Simulation summary

Ti₈Mn₆O₂₅ (Pm3̄m, no. 221) | r2SCAN+rVV10 | E_form: -2.74 eV per atom
Nb₂BiS₄ (C2/m, no. 12) | r2SCAN+rVV10 | E_form: -1.10 eV per atom